First-principles data

| Compound | Space group | System | Method | Remark | Result |
|---|---|---|---|---|---|
| quartz (silica) | P3_221, no. 154 | interstitial Li (Li_i), net spin 1 μB at charge 0 and 0 μB at charge -1 | HSE06 hybrid DFT | one charge is never the lowest (negative U); one vibration describes it poorly; such values missed their lab check | Huang Rhys factor (charge 0, from the geometry of charge -1) 34; effective phonon energy (charge 0, along the 0/-1 configuration coordinate) 60 meV; Huang Rhys factor (charge -1, from the geometry of charge 0) 57; effective phonon energy (charge -1, along the 0/-1 configuration coordinate) 39 meV; emission width at 0 K (hole capture at charge -1) 0.58 eV |
| monoclinic hafnium oxide | - | S-on-O substitution (S_O), on the O site with 3 Hf neighbours at a mean 2.08 Å, net spin 0 μB at charge +6 and 1 μB at charge +5, in a metastable form at charge +6 | HSE06 hybrid DFT | it has rearranged away from the named sites; the same atoms are lower as another defect; one charge is never the lowest (negative U); an unsure charge correction; one vibration describes it poorly; such values missed their lab check | Huang Rhys factor (charge +6, from the geometry of charge +5) 56; effective phonon energy (charge +6, along the +6/+5 configuration coordinate) 36 meV; Huang Rhys factor (charge +5, from the geometry of charge +6) 70; effective phonon energy (charge +5, along the +6/+5 configuration coordinate) 36 meV |